Simulation summary

Within r2SCAN+rVV10, InAl3AsPSb2 (space group I212121) (remark: doubtful: it includes the strain energy of another functional's geometry) is found to have a heat of formation of -0.34 eV/atom.
Within HLE17, B2SbAs (space group Cm) is found to have a calculated band gap of 1.07 eV.
Within PET-OMat-S (machine-learned potential), the mercury cadmium sulfide HgCd6S7 (space group R3m) (remark: without LO-TO splitting) is found to have a highest optical phonon frequency at Γ of 281 cm-1.
the gold indium sulfide AuInS2 (space group P4_2/m) (-0.5% biaxial strain in the (001) plane) was studied in DFT-PBEsol (remark: doubtful: it relaxed to a cell whose proportions differ from the given one's by over 8%), where its average electron effective mass equals 0.90 m0.